Pd2OCl2 in I4_1/amd, tetragonal by r2SCAN meta-GGA -> calculated least direct gap 1.23 eV